Calculated properties

Calculations on a (010) film of Ta3Al (about 10 Å thick (on the ordered crystal's own axes), with Ga for the outermost Al) with DFT-PBEsol yield an average distance from each atom to its closest neighbor of 2.737 Å, a geometric thickness (center to center of the outermost atoms) of 7.112 Å and a d_NN between a substituted site and the rest of the film of 2.795 Å.
Calculations on ZrCuGe (001) (#62) (11.0-Å-thick slab) with DFT-r2SCAN yield an average distance from each atom to its closest neighbor of 2.566 Å, an extent of the slab's atomic coordinates along the surface normal of 9.972 Å and a shortest interatomic distance d_min of 2.433 Å.